| crystal | space group | theory | result |
|---|---|---|---|
| Hf<sub>5</sub>Si<sub>4</sub> | P6<sub>3</sub>/mcm, No. 193 | r2SCAN meta-GGA | unscreened plasma energy of free electrons 3.38 eV; least unscreened plasma energy over polarisations 2.56 eV; lowest plasmon 18.74 eV; sunlight absorbed by an opaque piece 46 %; daylight through a 10 nm film 22 %; width of hyperbolic range 0.00 eV |
| Y<sub>4</sub>Rh<sub>3</sub>Zn | P4/mmm, No. 123 | r2SCAN meta-GGA | nearest neighbours (Y–Rh) 2.96 Å; nearest neighbours (Y–Zn) 3.02 Å |
| Pd2ZrTe4 | Cmcm | r2SCAN meta-GGA | field gradient Vzz (Pd) -3.73 ×10²¹ V/m²; field gradient's asymmetry (Pd) 0.37; quadrupole coupling size (Pd) 59.6 MHz; highest NQR line (Pd) 17.4 MHz; field gradient Vzz (Zr) -6.07 ×10²¹ V/m²; field gradient's asymmetry (Zr) 0.46 |
| Cs<sub>2</sub>KLaBr<sub>6</sub> | P2<sub>1</sub>/c, No. 14 | r2SCAN+rVV10 | distance to the next valence band 0.00 eV |
| C10H12F6O6 | P21/c | HSE06 hybrid DFT | calculated least direct gap 7.26 eV; calculated band gap with spin-orbit coupling 7.22 eV |
| NaHgCdF<sub>6</sub> | Pc, No. 7 | r2SCAN meta-GGA | electron density of states mass 17 m_e; effective density of conduction states at 300 K 1.8e+21 per cm³; distance to the next conduction band of its spin 0.00 eV; hole mass 18 m_e; hole density of states mass 12 m_e; effective density of valence states at 300 K 1e+21 per cm³ |
| LaYSc | P3m1, No. 156 | r2SCAN meta-GGA | volume 31.4 Å³/atom |
| CdNiPt<sub>2</sub>O<sub>6</sub> | Cmmm, No. 65 | r2SCAN+U | electrons per atom (filled shells, Cd 4d) 9.9; band centre from the valence band top (filled shells, Cd 4d) -7.45 eV; electrons per atom (filled shells, Ni 3d) 8.4; band centre from the valence band top (filled shells, Ni 3d) -2.54 eV; electrons per atom (filled shells, Pt 5d) 7.6; band centre from the valence band top (filled shells, Pt 5d) -4.48 eV |
| Zr2ZnGa3 | Fmmm | r2SCAN meta-GGA | wavelength (dip in reflectance) 450 nm; reflectance (dip in reflectance) 46 % |
| K<sub>6</sub>CdPb<sub>8</sub> | C2/m, No. 12 | HSE06 hybrid DFT | calculated band gap 0.00 eV |
| La6Al2SiS14 | P3 | r2SCAN meta-GGA | bulk over shear modulus 1.96; longitudinal sound speed 4.99 km/s; transverse sound speed 2.75 km/s; mean sound speed 3.07 km/s; Debye temperature 319 K; minimum lattice thermal conductivity 0.71 W/(m K) |
| Nb<sub>2</sub>MoCr | Imma, No. 74 | r2SCAN meta-GGA | site moments (Cr) 0.88 μB |
| HgSiAsH | P3m1 | HSE06 hybrid DFT | calculated band gap 1.85 eV |
| CoMnO<sub>4</sub> | C2/m, No. 12 | HSE06 hybrid DFT | calculated least direct gap 2.46 eV |
| Ni<sub>3</sub>CoF<sub>8</sub> | C222, No. 21 | r2SCAN+U | other spins edge below the valence band top 0.69 eV; other spins edge above the conduction band bottom 0.01 eV |
| ZnIn<sub>2</sub>CrCl<sub>6</sub> | Cm, No. 8 | r2SCAN+U+rVV10 shifted to the HSE06 gap | refractive index at 589 nm (nearly perpendicular to the ab plane) 1.95; refractive index at 589 nm (along b) 1.97; refractive index at 589 nm (at 8° from a) 1.98 |
| PaSnBr6 | C2/m | r2SCAN+rVV10 | energy above hull 30 meV/atom; cohesive energy 3.74 eV/atom; density 4.84 g/cm³; formation energy with spin-orbit coupling -1.330 eV/atom |
| Rb<sub>3</sub>TlPa<sub>2</sub>Se<sub>6</sub> | C2/m, No. 12 | r2SCAN+rVV10 | sizes of spin moments (with spin-orbit coupling, Pa) 0.86 μB |
| LaCuZn | C2/m, No. 12 | r2SCAN meta-GGA | electrons per atom (filled shells, Zn 3d) 9.9; band centre from the Fermi level (filled shells, Zn 3d) -7.33 eV |
| C<sub>4</sub>H<sub>4</sub>ILiO<sub>5</sub> | P2<sub>1</sub>/c, No. 14 | r2SCAN+rVV10 | elastic constant (C44) 7.3 GPa; elastic constant (C55) 10.5 GPa; elastic constant (C66) 1.6 GPa; elastic constant (C15) -0.3 GPa; elastic constant (C25) 4.7 GPa; elastic constant (C35) -20.6 GPa |
| Sr<sub>2</sub>ZnRhO<sub>5</sub> | Cmc2<sub>1</sub>, No. 36 | HSE06 hybrid DFT | calculated least direct gap 1.56 eV |
| Zr2TaRh | P4/mmm | r2SCAN meta-GGA | formation energy -0.39 eV/atom |
| K<sub>3</sub>LaBi<sub>2</sub>S<sub>6</sub> | C2/m, No. 12 | r2SCAN+rVV10 | formation energy -1.37 eV/atom |
| Sr2CoTaO6 | Fm-3m | r2SCAN+U | bulk over shear modulus 1.57; longitudinal sound speed 6.99 km/s; transverse sound speed 4.10 km/s; mean sound speed 4.54 km/s; Debye temperature 595 K; minimum lattice thermal conductivity 1.6 W/(m K) |